With optB88-vdW//rev-vdW-DF2, we obtain for the reaction SiCl* → Cl* + Si* on Si-terminated NiSi2(111) precovered with 15.6 Si per nm² (slab area 1.15 × 10⁻¹⁴ cm² per cell) (remark: not checked against measurements; the surface itself rearranges) an energy of reaction with all species adsorbed separately of 0.19 eV.
Calculations on the reaction O2* → 2 O* on Ru(0001) precovered with 9.8 CO per nm² (1.02 nm² cell) with RPBE//rev-vdW-DF2 (remark: not checked against measurements) yield an energy of reaction with all species adsorbed separately of -3.15 eV.
With RPBE//r²SCAN+rVV10, we obtain for the etch step (*Si)2(*SiI)SiI → the surface without it + SiI2(g) (SiI2 leaving, with its neighbour's I) on Si(100)-(2×1), with one I on each dimer atom (1.18 nm² cell) (remark: not checked against measurements; for the first to leave a perfect terrace; includes the strain of a crowded layer; the product is barely a minimum) a ΔE_rxn (to adsorbed products) of 3.05 eV.
Calculations on the reaction H2* → 2 H* on Si-terminated MnP-type RhSi(011) (axes b < a < c) precovered with 8.8 Cl per nm² (slab area 1.58 × 10⁻¹⁴ cm² per cell) with RPBE//rev-vdW-DF2 (remark: not checked against measurements) yield an energy of reaction with all species adsorbed separately of -0.48 eV.
With r²SCAN+rVV10, we obtain for the reaction O-H* + AlMe3 → O-AlMe2* + CH4 (first ligand exchange) on hydroxylated (0001) surface of hexagonal La2O3 with 10.0 OH groups per nm² (slab model with a 1.20 nm² lateral cell) (remark: not checked against measurements; other bonds change too) a reaction energy with both reactants and products at infinite separation of -3.29 eV, a ΔE_rxn from the separated reactants to the adsorbed products, prior to desorption of -3.52 eV and a desorption energy of the volatile product of 0.23 eV.
Calculations on dissociation of adsorbed COOH into CO2* and H* on Al-terminated NiAl(100) with optB88-vdW//rev-vdW-DF2 (remark: not checked against measurements) yield an energy of reaction with all species adsorbed separately of -1.12 eV.
With optB88-vdW//rev-vdW-DF2, we obtain for the reaction Si3H8* + Cl* → SiH3SiH2SiH2* + HCl* on Ni/Si-terminated NiSi(010) (axes b < a < c) (remark: not checked against measurements; an adsorbate has partly split) an energy of reaction with all species adsorbed separately of 0.63 eV.
Calculations on the elementary reaction Ta(CH3)2(NH)Cl2* + H* → Ta(CH3)(NH)Cl2* + CH4* on ε-TaN(10-11) with N termination with optB88-vdW//rev-vdW-DF2 (remark: this method puts whole depositions too far uphill) yield an energy of reaction with all species adsorbed separately of -0.39 eV.
With r²SCAN+rVV10//rev-vdW-DF2, we obtain for the reaction SiH2Cl2* → SiHCl2* + H* on Si-terminated IrSi(011) (axes b < a < c) precovered with 8.9 Cl per nm² (1.57 nm² cell) (remark: not checked against measurements; the layer rearranges into a higher form than its reference, and a lower one may exist; an adsorbed state may be short-lived) an energy of reaction with all species adsorbed separately of -0.95 eV.
Calculations on the reaction Hf(cyclo[CCHCHCHCH])Cl3* → HfCl3* + cyclo[CCHCHCHCH]* on Hf/N-terminated HfN(100) with optB88-vdW//rev-vdW-DF2 (remark: this method puts whole depositions too far uphill) yield an energy of reaction with all species adsorbed separately of 1.47 eV.
Calculations on the reaction (Cp)* → cyclo[CCHCHCHCH]* + H* on Al/Cu-terminated η2-CuAl(001) (axes b < c < a) with r²SCAN+rVV10//rev-vdW-DF2 (remark: not checked against measurements) yield an energy of reaction with all species adsorbed separately of 0.19 eV.
With RPBE//rev-vdW-DF2, we obtain for the reaction AlFI2* → AlFI* + I* on Al-terminated D023-ZrAl3(110) (remark: this method puts whole depositions too far uphill) an energy of reaction with all species adsorbed separately of -0.08 eV.
Calculations on the reaction NMe2* → NMe* + CH3* (ligand's decomposition on a metal; following HNMe2 → NMe2* + H) on bare Rh(111) facet (slab model with a 0.99 nm² lateral cell) with RPBE//r²SCAN+rVV10 (remark: not checked against measurements; its electronic state is in doubt; r2SCAN+rVV10's magnetism here may be an artefact) yield a Δ_rE of -0.14 eV and a reaction energy to the product, at the best site found of -0.24 eV.
With optB88-vdW//rev-vdW-DF2, we obtain for the formation of Al(Cp)* and CH3CH(CH2)CH3* from Al(CH3CH(CH2)CH3)(Cp)* over the mixed Al/Ru-terminated (110) facet of RuAl (remark: this method puts whole depositions too far uphill; an adsorbate's ring lies on the surface, and has nearly left its metal) an energy of reaction with all species adsorbed separately of 0.21 eV.
With r²SCAN+rVV10, we obtain for the reaction Ga(CH3)2* + H* → GaCH3* + CH4(g) (elimination from an adsorbed fragment; the group's CH3 leaves with the other site's H) at two bonded surface atoms (Al-H and N-Ga(CH3)2) on otherwise clean AlN(10-10) surface (slab model with a 1.23 nm² lateral cell) (remark: not checked against measurements; the surface rearranged as it relaxed) a reaction energy with products at infinite separation of 0.90 eV, a reaction energy with products still adsorbed of 0.53 eV and a desorption energy of the volatile product of 0.37 eV.
With rev-vdW-DF2, we obtain for the TiF4 + SiCl3 → TiF3 + SiCl3F reaction with all species adsorbed on Si/Ti-terminated Ti5Si3(0001) (remark: this method puts whole depositions too far uphill; the program warned about an electronic state) an energy of reaction with all species adsorbed separately of 0.47 eV.
With r²SCAN+rVV10, we obtain for the etch step *CoF + *F → CoF2(g) (the Co is an adatom, and takes F from the terrace) on F-covered Co(0001) (1.2 F atoms per nm² on the terrace) (periodic surface cell, 0.84 nm² in area) (remark: not checked against measurements; the initial surface has a lower form; the product is barely a minimum) a ΔE_rxn (to adsorbed products) of 0.24 eV.
Calculations on the reaction CCHCHCHO* + O* → CCHCHCO* + OH* on the Pt(111) surface with optB88-vdW//rev-vdW-DF2 (remark: not checked against measurements) yield an energy of reaction with all species adsorbed separately of -0.54 eV.
With RPBE//r²SCAN+rVV10, we obtain for the reaction WCl4* → WCl3* + Cl* (further dissociation; following WCl5 → WCl4* + Cl*; the grafted W is bonded to four Ta of the surface) on bare Ta(110) facet (slab model with a 1.23 nm² lateral cell) (remark: not checked against measurements; other bonds change too; the starting surface has a lower form) a Δ_rE of -1.73 eV.
Calculations on the reaction SnCl2(g) → SnCl2* (addition to dangling bonds; the Sn atom bridges the two sites) at the two atoms of one dimer (bare Ge and bare Ge) on otherwise H-covered Ge(001)-2×1 (2.56 nm² cell) with rev-vdW-DF2//r²SCAN+rVV10 (remark: not checked against measurements) yield a reaction energy relative to the separated reactants of -0.84 eV.
With HSE06-D3(BJ)//r²SCAN+rVV10, we obtain for the reaction CH3* + H* → CH4(g) (recombinative desorption) at two bonded surface atoms (Ga-CH3 and As-H) on otherwise clean GaAs(110), strained by +3.0% in its plane (1.44 nm² cell) (remark: not checked against measurements) a reaction energy with products at infinite separation of -0.03 eV, a reaction energy with products still adsorbed of -0.26 eV and a desorption energy of the volatile product of 0.23 eV.
Calculations on the reaction Si3H8* → SiH3SiH2* + SiH3* on Co/Si-terminated CoSi(100) precovered with 4.3 PF3 per nm² (1.17 nm² cell) with optB88-vdW//rev-vdW-DF2 (remark: not checked against measurements) yield an energy of reaction with all species adsorbed separately of -0.32 eV.
Calculations on the etch step *Zr + *OH + HCl(g) + H2O(g) → *Zr-Cl + H2O(g) + H2O(g) (HCl turning OH into H2O, with H2O as the proton's relay) on hydroxylated monoclinic ZrO2(001) slab with 7.5 bridging OH per square nanometre (simulation box with 1.07 nm² in-plane area) with HSE06-D3(BJ)//r²SCAN+rVV10 (remark: not checked against measurements) yield an E_rxn (non-interacting products minus non-interacting reactants) of 0.08 eV, a net energy change from separated reactants to separated products at the best site located of -0.11 eV and a ΔE (separated reactants → adsorbed products) of -1.74 eV.
Calculations on the fragmentation of surface-bound SiF2N(CH3)2 into N(CH3)2 and SiF2 adsorbates on ZrSi2(021) (Si as the terminating layer, unit cell edges c < a < b) with r²SCAN+rVV10//rev-vdW-DF2 (remark: not checked against measurements) yield an energy of reaction with all species adsorbed separately of -0.43 eV.
Calculations on the reaction HfI4* + Si* → HfI3* + SiI* on Si-terminated HfSi(210) (axes b < c < a) with RPBE//rev-vdW-DF2 (remark: this method puts whole depositions too far uphill) yield an energy of reaction with all species adsorbed separately of 0.25 eV.
With r²SCAN+rVV10//rev-vdW-DF2, we obtain for the reaction Mo(cyclo[CCHCHCHCH])(Cp)* → Mo(Cp)* + cyclo[CCHCHCHCH]* on Mo/N-terminated β-Mo2N(001) (remark: this method puts whole depositions too far uphill; an adsorbate's ring lies on the surface, and has nearly left its metal) an energy of reaction with all species adsorbed separately of 0.45 eV.
With r²SCAN+rVV10//rev-vdW-DF2, we obtain for the formation of 2 OH* from H2O2* on Ir(111) at a precoverage of 2.9 PF3 nm⁻² (slab area 1.03 × 10⁻¹⁴ cm² per cell) (remark: not checked against measurements) an energy of reaction with all species adsorbed separately of -2.63 eV.
With RPBE//r²SCAN+rVV10, we obtain for the reaction O-H* + O-SiH3* → (O)2SiH2* + H2 (later ligand exchange; following O-H* + SiH3(NiPr2) → O-SiH3* + HNiPr2; the grafted Si is bonded to one O of the surface) on hydroxylated α-Al2O3(0001), with 15.3 bridging OH per nm² (1.37 nm² cell) (remark: not checked against measurements) a reaction energy to the separated products at the best site found of -0.41 eV.
With r²SCAN+rVV10, we obtain for the etch step (*N)2(*NH)SiF + F2(g) → (*N)2SiF2···*NHF (F2 adding across the Si-N back bond (to *NH)) on a-Si3N4 slab carrying 4.3 F and 4.3 NH per nm² of surface (at the Si initially bonded to F (1.59 Å) and three N (1.69, 1.80 and 1.84 Å), 1.16 nm² cell) (remark: not checked against measurements; its edge-sharing tetrahedra may be unusually reactive; one patch of a glass that a learned potential made; one site of one small amorphous model; other bonds change too; the surface is metastable, as it has a lower form) a reaction energy from separated reactants to product of -5.16 eV.
With r²SCAN+rVV10//rev-vdW-DF2, we obtain for the Langmuir–Hinshelwood step H2O* + Cl* → HCl* + OH* on the (110) surface of Mo precovered with 8.9 Cl per nm² (slab area 1.12 × 10⁻¹⁴ cm² per cell) (remark: not checked against measurements; the layer rearranges into a higher form than its reference, and a lower one may exist) an energy of reaction with all species adsorbed separately of -0.04 eV.
With RPBE//rev-vdW-DF2, we obtain for H transfer to the surface (SiH4* → SiH3* + H*) on the Si-terminated CoSi2(111) slab with a preadsorbed Co layer of 5.4 atoms nm⁻² (slab area 1.12 × 10⁻¹⁴ cm² per cell) (remark: not checked against measurements; an adsorbed state may be short-lived; it may split as it lands) an energy of reaction with all species adsorbed separately of -0.80 eV.
With r²SCAN on r²SCAN+rVV10 geometries, we obtain for the reaction Y-O + NH3 → Y-NH2 + H-O of one molecule with one Y-O bond in a-Y2O3 (single representative site, r(Y–O) = 2.44 Å, 6 O on the attacked Y, 4 Y on the leaving O, angles to the bond 100°/106°/142°) (remark: the same calculation in r2SCAN+rVV10 missed its lab check on reaction energies; a learned potential made the glass; other bonds change too; the search is unsure in glasses with a metal; the attacked bond doesn't fully break; counted from a lower form of the glass) a ΔE_r with respect to the isolated gas molecule and the empty glass host (exothermic if < 0) of 0.74 eV.